compound; system; functional; remark; O 1s XPS peak position on a binding-energy scale zeroed at the adsorbate-free surface's vacuum level and calibrated with one measured line [eV]; ΔBE(O 1s) vs. the substrate peak [eV]
α-cristobalite SiO2(101) with 4.9 single silanols per nm²; "surface O atom (bonded to H and Si, and to Zr of the adsorbate; level with the adsorbate-free surface's top heavy atom) beside the adsorbed product of the step O-Zr(NMe2)3* → O-ZrH(NMe2)2* + MeN=CH2 (earlier: Zr(NMe2)4 binds at O-H and loses NMe2 as HNMe2), coverage 0.61 per nm²"; PBEsol ΔSCF on r2SCAN+rVV10 geometries; "its lab check passed, but had no case like this; the product may have lower forms"; 538.96; 1.02
amorphous Al2O3 with 7.2 OH per nm²; "surface O atom (bonded to H and Al, and to Si of the adsorbate; 0.5 Å below the adsorbate-free surface's top heavy atom) beside intact adsorbed SiI4, coverage 0.90 per nm²"; PBEsol ΔSCF on r2SCAN+rVV10 geometries; "its lab check passed, but had no case like this; one small patch, and a learned potential made the glass; the surface is metastable, as it has a lower form; at best metastable, as a reacted form is lower"; 537.20; 1.15
hydroxylated (-111) face of monoclinic-phase HfO2 bearing 2.3 terminal and 2.3 bridging OH groups per square nanometer; "surface O atom (bonded to 3 Hf, and to Ti of the adsorbate; 1.3 Å below the adsorbate-free surface's top heavy atom) beside the adsorbed product of the step O-H* + Ti(OiPr)4 → O-Ti(OiPr)3* + iPrOH, surface concentration Γ = 0.76 nm⁻²"; PBEsol ΔSCF on r2SCAN+rVV10 geometries; "its lab check passed, but had no case like this; the product may have lower forms"; 535.21; -0.13